| formula | space group | method | volume [Å³ per atom] |
|---|---|---|---|
| hexagonal magnesium tin nitride | P-6m2 | PET-OMat-S (machine-learned potential) | 13.3 |